When KTlCl2 in Fm-3m is calculated with DD-r²SCANH with spin-orbit coupling, the calculated band gap is 5.6 eV.
We ran DFT (r2SCAN) on RhPS in Pmn21, no. 31 and found that its calculated band gap is 0.7 eV.
When ZnGeN2 (orthorhombic, Pna21) is measured, the band gap is 3.3 eV (direct). We ran DFT (r2SCAN) on chalcopyrite zinc germanium nitride and found that its calculated band gap is 2.0 eV.
When LaRhSe in F-43m is calculated with DD-r²SCANH with spin-orbit coupling, the calculated band gap is 1.0 eV.